{"compound": "Hf3As2S3", "space_group": "P-62m", "system": "neutral S vacancy, 24-atom cell, from the pure elements", "method": "PET-OMAD-S (machine-learned potential)", "ΔEf [eV]": 2.3}